{"compound": "InAu2Bi", "space_group": "Pmmn", "system": "Pb substitutional on In (Pb_In), substituted fraction x = 1/8", "method": "SOGGA", "density of states within about 0.4 eV of the Fermi level [states/eV per atom]": 0.385}